DFT results

Calculations on a free-standing 2D crystal of Sb2SSeTe (space group #6) (2L) with r²SCAN+D3(BJ) (remark: doubtful) yield an electron affinity of 4.35 eV.